{"compound": "monoclinic zirconia", "space_group": "P21/c", "system": "vanadium substitutional on Zr, spin-polarized, total moment 0 μB at charge state +1 and 1 μB at charge state 0", "method": "HSE06 hybrid DFT", "(0/+) charge transition level above the VBM [eV]": 1.80, "(0/+) charge transition level below the CBM [eV]": 3.49}
{"compound": "an extra Al atom in amorphous Ge2As3Se5", "system": "mean over cells' lowest sites", "method": "r2SCAN meta-GGA", "remark": "not checked against measurements; a learned potential made the glass; the guest binds to a flaw of the glass in some cells; a charge between them is left out, as it didn't stay on the guest; inside a band", "(+/3+) charge transition level above the VBM [eV]": -0.14}
{"compound": "substitutional As on the Se site in freestanding GaSe monolayer", "method": "rev-vdW-DF2", "remark": "such values missed their lab check", "(0/+) charge transition level above the VBM [eV]": -0.10, "(0/+) charge transition level below the CBM [eV]": 1.96, "vacuum-referenced (+1/0) charge transition level [eV]": -6.11, "(-/0) charge transition level above the VBM [eV]": 0.78, "(-/0) charge transition level below the CBM [eV]": 1.09, "vacuum-referenced (0/-1) charge transition level [eV]": -5.24}
{"compound": "Pb2ZrTiO6 (PZT 50/50)", "space_group": "R3m", "system": "Al substitutional on Ti", "method": "HSE06 hybrid DFT", "remark": "the host's gap is unsure; not checked against measurements", "(-/+) charge transition level above the VBM [eV]": 0.33}
{"compound": "sapphire (alumina)", "system": "C substitutional on O, total spin moment of 1 μB in the -1 charge state and 0 μB in the -2 charge state, with a metastable structure in the -2 charge state", "method": "r2SCAN meta-GGA", "remark": "this method missed its lab check", "(2-/-) charge transition level above the VBM [eV]": 4.88, "(2-/-) charge transition level below the CBM [eV]": 2.27}
{"compound": "wurtzite beryllium oxide", "system": "complex of a Li substitutional on Be and a B substitutional on Be, most stable configuration of each charge state", "method": "HSE06 hybrid DFT", "remark": "the pair may not be bound; its two charges lie on unlike sites or axes; not checked against measurements", "(2-/0) charge transition level above the VBM [eV]": 7.98, "pressure coefficient of ε(0/-2) − EV [meV/GPa]": 30, "rate of change with pressure of EC − ET for the (0/-2) level [meV/GPa]": 20}
{"compound": "ZrSiO4 (zirconium silicate)", "space_group": "I41/amd", "system": "Re substitutional on Zr", "method": "r²SCAN with HSE06 band edges", "remark": "spin-orbit coupling matters here, and is left out; less sure for a partly filled d or f shell; the host's gap may be too narrow", "(-/0) charge transition level above the VBM [eV]": 4.90, "(-/0) charge transition level below the CBM [eV]": 1.54, "(2-/-) charge transition level above the VBM [eV]": 5.65, "(2-/-) charge transition level below the CBM [eV]": 0.80}
{"compound": "beta-silicon nitride", "system": "Nb substitutional on Si", "method": "HSE06 hybrid DFT", "remark": "less sure for a partly filled d or f shell; a charge may not be stable; the carriers may be the host's own; the host's gap may be too narrow; this method missed its lab check", "(4-/3-) charge transition level above the VBM [eV]": 5.38, "(4-/3-) charge transition level below the CBM [eV]": 0.39}
{"compound": "interstitial Ni impurity in a-Si:H with hydrogen concentration of 10 at.%", "system": "mean of per-cell minimum-energy sites", "method": "r2SCAN meta-GGA", "remark": "not checked against measurements; a learned potential made the glass", "(-/0) charge transition level above the VBM [eV]": 1.11}
{"compound": "Ga7AlAs8", "space_group": "F-43m", "system": "interstitial Ag, an ordered alloy", "method": "HSE06 + a hydrogenic model with r²SCAN's band mass", "remark": "a lower state may be missing; spin-orbit coupling matters here, and is left out; less sure for a partly filled d or f shell; this method missed its lab check", "(0/+) charge transition level above the VBM [eV]": 1.48, "(0/+) charge transition level below the CBM [eV]": 0.00}
{"compound": "HfZrO4", "space_group": "Pc", "system": "Au on Hf's site, net spin 0 μB at charge +1 and 1 μB at charge 0", "method": "r2SCAN meta-GGA", "remark": "this method missed its lab check", "(0/+) charge transition level above the VBM [eV]": 0.68, "(0/+) charge transition level below the CBM [eV]": 3.78}
{"compound": "AlN (aluminum nitride)", "system": "Be substitutional on Al, spin-polarized, total moment 1 μB at charge state 0 and 0 μB at charge state -1", "method": "DD-r²SCAN", "(-/0) charge transition level above the VBM [eV]": 1.58, "(-/0) charge transition level below the CBM [eV]": 5.07}